formula & space group & case & functional & remark & substitution energy [eV] \\
\hline
In$_{2}$CuAu$_{3}$Sn$_{3}$ & P3m1 & Zn$_\text{In}$ (4-fold site), 1 in 8 & r2SCAN+SOC & doubtful: it includes the strain energy of another functional's geometry & 0.13 \\
Nb$_{5}$WC$_{2}$N$_{4}$ & Imm2 & Ta$_\text{Nb}$ (site 1 of 3), 1 in 10 & r2SCAN meta-GGA & - & -0.02 \\
ScCuHfSe$_{4}$ & Imma & Ag$_\text{Cu}$, 1 in 4 & SCAN+rVV10 & doubtful: it includes the strain energy of another functional's geometry & 0.23 \\
Ti$_{4}$CoSn & P4/mcc & Al$_\text{Sn}$, 1 in 4 & HSE06 hybrid DFT & - & -0.51 \\
TaCo2Cu & P4/mmm & Sc substituting for Ta, 1 in 8 & PET-OMat-S (machine-learned potential) & - & -0.43 \\
MnRh$_{4}$NiGa$_{2}$ & P4/mmm & Zn$_\text{Ni}$, 1 in 4 & GGA-PBEsol & - & -1.19 \\
NbSe$_{2}$ & P$\bar{6}$m2 & Pb$_\text{Nb}$ (site 3 of 3), 1 in 12 & SevenNet-l3i5 (machine-learned potential) & doubtful: it includes the strain energy of another functional's geometry & 3.07 \\
MoAl$_{5}$ & P6$_{3}$22 & In$_\text{Al}$ (site 2 of 3), 1 in 30 & r2SCAN meta-GGA & - & 1.18 \\